Calculated properties

* CsH2I(010) surface (Pmmn, no. 59), thickness t = 11.1 Å: HSE calculated energy band gap 4.89 eV
* lithium aluminum telluride(110) surface (I-42d, no. 122), thickness t = 20.2 Å: HISS calculated energy band gap 3.20 eV
* ordered CdS0.5Te0.5(100) surface (Pmn2_1, no. 31), thickness t = 10.9 Å: HSE calculated energy band gap 2.26 eV
* yttrium copper phosphide YCuP (P-6m2, no. 187), (11-20) surface plane, thickness t = 11.7 Å: HISS calculated energy band gap 0.00 eV
* Ta-Au compound TaAu5 (C2/m, no. 12), (100) surface plane, thickness t = 6.0 Å: HISS calculated energy band gap 0.00 eV
* MoSi2-type Au2Al(100) surface, thickness t = 10.0 Å: HSE calculated energy band gap 0.00 eV [experiment: bulk Au2Al (phase not stated): band gap = 0 eV (metallic, no gap)]
* Ca-Mg-Au-In compound CaMgAuIn (C2/m, no. 12): GGA-PBEsol calculated energy band gap 0.00 eV
* Nb6CoRh (Pm-3): PBEsol+DMFT calculated energy band gap 0.00 eV
* Au-Ag-Sn compound Au5Ag6Sn (Immm, no. 71): r²SCAN calculated energy band gap 0.00 eV
* calcium tin selenide Ca2SnSe4 (Pbam, no. 55): HSEsol calculated energy band gap 0.83 eV
* Ga2S2Te (I41md): WC calculated energy band gap 1.96 eV
* Hf-Co-Cu compound Hf3Co2Cu (P4/mmm, no. 123), (110) surface plane, thickness t = 4.4 Å: HSE calculated energy band gap 0.00 eV